DFT results

| Crystal | Space group | System | Method | Remark | Result |
|---|---|---|---|---|---|
| Ce5AgSn3(0001) | P63/mcm, No. 193 | Ce2Ag termination above Ce3Sn3 | DFT-r2SCAN | - | work function φ 2.79 eV |
| CePt2B(0001) | P6222, No. 180 | CePt2 termination above B | DFT-r2SCAN | - | work function φ 3.30 eV |
| Rb4Mg3H10 | Cmce, No. 64 | Er atom occupying a Mg lattice site, Wyckoff site 8f, x = 0, y = 0.12, z = 0.84, chemical potentials fixed by the decomposition phases | r2SCAN with HSE06 band edges | - | formation energy (charge +1, Fermi level at VBM) -1.24 eV; formation energy (charge 0, Fermi level at VBM) 1.75 eV; formation energy (charge -1, Fermi level at VBM) 5.89 eV; formation energy (charge -2, Fermi level at VBM) 10.60 eV; formation energy (charge -3, Fermi level at VBM) 15.69 eV |
| ordered MgSe0.2S0.8 | I4/mmm, No. 139 | Al atom occupying a Mg lattice site, at (0, 0, 0.2), Wyckoff 4e, for the growth condition that minimizes the defect's E_f | r2SCAN with HSE06 band edges | further charges may be stable | energy of defect formation with the Fermi level at the gap centre 0.04 eV |
| UTeS | Pnma | (101) surface, ending in Te over U | DFT-r2SCAN | - | work function φ 4.90 eV |
| CdSbS2Cl | Pnma | Fe on Sb's site | r2SCAN with HSE06 band edges | further charges may be stable | double donor level (+2/+1) above E_v 0.19 eV; double donor level (+2/+1) below E_c 2.21 eV; donor level (+1/0) above E_v 0.22 eV; donor level (+1/0) below E_c 2.19 eV; acceptor level (0/−1) above E_v 1.27 eV; acceptor level (0/−1) below E_c 1.14 eV |
| K3LiP2O7(001) | C2221, No. 20 | half a plane of K termination above O, from the bulk band edges | DFT-HSE06 | - | E_vac − E_CBM -0.92 eV |
| lithium peroxide | C2/m, No. 12 | interstitial H atom, chemical potential limit: equilibrium with host decomposition phases | r2SCAN with HSE06 band edges | further charges may be stable | formation energy (charge +1, Fermi level at VBM) 1.00 eV; formation energy (charge 0, Fermi level at VBM) 0.89 eV; formation energy (charge -1, Fermi level at VBM) 3.10 eV |
| Ag2Ti4O9 | C2/m, No. 12 | vacancy on the O sublattice, site multiplicity 4, Wyckoff letter i, coordinates 0.48, 0, 0.14 | r2SCAN with HSE06 band edges | - | number of unpaired electrons (q = +2) 0.00; number of unpaired electrons (q = 0) 0.00; number of unpaired electrons (q = -1) 1 |
| CaAuGa | Pnma, No. 62 | neutral vacancy on the Ga sublattice, Ga-rich regime | DFT-r2SCAN | - | E_f (unrelaxed) 1.49 eV |
| lithium hexatitanate | C2/m, No. 12 | Al atom occupying a Ti lattice site, site multiplicity 4, Wyckoff letter i, coordinates 0.23, 0, 0.77 | r2SCAN with HSE06 band edges | further charges may be stable | FWHM at room temperature of the luminescence from electron capture by a centre of charge 0 0.77 eV |
| Pd3Ge(001) | Cmcm, No. 63 | Pd termination above PdGe | DFT-r2SCAN | - | half the trace of the surface stress tensor (tensile positive) 0.5 N/m |
| P2TeS8 | C2/m, No. 12 | - | r2SCAN+rVV10 | - | E_form -0.06 eV atom⁻¹ |
| ordered SrSe0.75S0.25 | P4/mmm, No. 123 | S self-interstitial | r2SCAN+rVV10 with HSE06 band edges | - | emission FWHM at room temperature for hole capture in charge state -2 0.54 eV |
| MgBeSn2As4 | I-4 | Sn on Mg's site, in the growth that favours it most | r2SCAN+rVV10 with HSE06 band edges | further charges may be stable | energy of defect formation with the Fermi level at the gap centre 0.47 eV |
| rocksaline MgMoN2(10-11) | - | Mo termination above N, from the bulk band edges | DFT-HSE06 | - | ionisation energy 3.84 eV |